Within PBEsol, SnGe2CSi8 (space group #1) is found to have an average distance from C to its 4 nearest neighbors of 2.009 Å.